First-principles data

When Ca on Ga's site next to In on Ga's site in β-Ga2O3 in C2/m (charge -1, on the Ga site with 6 O at 1.94 to 2.07 Å, atom: O with 2 Ga at 1.83 to 2.00 Å, 1 In at 2.17 Å and 1 Ca at 2.27 Å, 2.2 Å from the defect) is calculated with r2SCAN, the QTAIM atomic charge of O in the ground state is -1.33 e and the shift in the QTAIM atomic charge of O from its value in the defect-free crystal is -0.02 e.
When a surface O atom (bonded to 2 H; accepting an H bond from O, donating an H bond to F, donating an H bond to O; 0.2 Å above the adsorbate-free surface's top heavy atom) beside reacted HF (split into F (on Al) and H2O (with OH from the slab, with no bond to the surface)) on (0001) face of alpha-phase Al2O3, hydroxylated to 5.1 terminally bound and 5.1 bridge-bonded OH per nm² (adsorbate coverage of 0.73 per nm²) is calculated with r2SCAN on r2SCAN+rVV10 geometries (remark: other products may be lower), the Q_Bader of O (ground state) is -1.31 e and the Bader charge of O with the core hole (hole charge included) is -0.86 e.
We ran r2SCAN on r2SCAN+rVV10 geometries on an O atom (in C8H24N4O3Ta; bonded to H and O) of the adsorbed product of the step O-Ta(NMe2)4* + O3 → O-Ta(NMe2)3(NMeCH2-OOOH)* (earlier: Ta(NMe2)5 binds at O-H and loses NMe2 as HNMe2) on SiO2(101) (α-cristobalite, single SiOH: 4.9 nm⁻²) (adsorbate coverage of 0.61 per nm²) (remark: the product may have lower forms; less sure, as electrons probably drifted into a level that the hole pulls down) and found that its Bader charge of O with the core hole (hole charge included) is -0.45 e and its Bader electrons gained by the adsorbate upon core-hole creation (overestimates the charge transfer) is 0.08.
We ran r2SCAN on r2SCAN+rVV10 geometries on an O atom (in C4FeO4; bonded to C, and to Hf of the surface; one of 2 alike) of the adsorbed product of the step Fe(CO)5 → Fe(CO)4* + CO on hydroxylated monoclinic HfO2(-111), with 2.3 terminal OH and 2.3 bridging OH per nm² (coverage 0.76 per nm²) (remark: the product may have lower forms) and found that its Q_Bader of O (ground state) is -1.22 e.
When a complex of an interstitial H atom and Y substituting for Zr in m-ZrO2 (q = 0) is calculated with r2SCAN, the 2-atom average of the O net atomic charge (Bader) at 3.1 Å from the defect center is -1.37 e, the net atomic charge from Bader analysis for one Zr atom 3.1 Å from the center of the defect is 2.65 e, the net atomic charge from Bader analysis for one O atom 3.2 Å from the center of the defect is -1.32 e, the net atomic charge from Bader analysis for one O atom 3.3 Å from the center of the defect is -1.37 e, the net atomic charge from Bader analysis for one O atom 3.5 Å from the center of the defect is -1.36 e and the net atomic charge from Bader analysis for one O atom 3.6 Å from the center of the defect is -1.31 e.
When a complex of a missing Hf atom and Ti substituting for Hf in HfSiO4 in I4_1/amd (q = -2) is calculated with r2SCAN, the net atomic charge from Bader analysis for one O atom 1.2 Å from the center of the defect is -1.31 e, the net atomic charge from Bader analysis for one O atom 1.9 Å from the center of the defect is -0.77 e, the 3-atom average of the O net atomic charge (Bader) at 2.6 Å from the defect center is -1.45 e, the 2-atom average of the O net atomic charge (Bader) at 2.8 Å from the defect center is -1.44 e, the net atomic charge from Bader analysis for one O atom 3.1 Å from the center of the defect is -1.45 e and the net atomic charge from Bader analysis for one O atom 3.2 Å from the center of the defect is -0.86 e.
When a surface O atom (bonded to 4 La; 0.7 Å below the adsorbate-free surface's top heavy atom) beside intact adsorbed hexafluoroacetylacetone (enol) on bare hexagonal La2O3(0001) surface (adsorbate coverage of 0.83 per nm²) is calculated with r2SCAN on r2SCAN+rVV10 geometries (remark: a little less sure, as it converged slowly), the Bader charge of O with the core hole (hole charge included) is -0.84 e.
When a surface O atom (bonded to 3 W, and to Mo of the adsorbate; 0.1 Å above the adsorbate-free surface's top heavy atom) beside reacted Mo(CO)6 (split into C5MoO5 (on O) and CO (on W)) on (110) surface of tungsten with a 2×1 superstructure of oxygen in threefold hollows at half-monolayer coverage (adsorbate coverage of 0.88 per nm²) is calculated with r2SCAN on r2SCAN+rVV10 geometries (remark: other products may be lower), the Q_Bader of O (ground state) is -1.20 e and the Bader charge of O with the core hole (hole charge included) is -0.81 e.